{"formula": "α-cristobalite SiO2(101) surface with 4.9 single silanol groups per nm²", "case": "band of the bend of OH bonded to Si (the 3rd highest in wavenumber of 3 such; 3 modes per cell) at the reacting site after the step O-H* + Hf(OMe)4 → O-Hf(OMe)3* + MeOH, 1.6 nm² cell", "xc": "r²SCAN+rVV10", "remark": "the product may have lower forms", "share of the assigned vibration in the band [%]": 78}
{"formula": "otherwise H-passivated (110) surface of Si", "case": "band of the wag of SiH2 bonded to two Si (one mode per cell) at the reacting site before the step Si2H5* → SiH* + SiH4(g) (at two bonded surface atoms (Si-Si2H5 and Si-H)), 1.3 nm² cell", "xc": "r²SCAN+rVV10", "share of the assigned vibration in the band [%]": 75}